First-principles data

1. Sr2Ir (Fm-3m): DFT-PBEsol cell volume per atom 30.2 Å^3/atom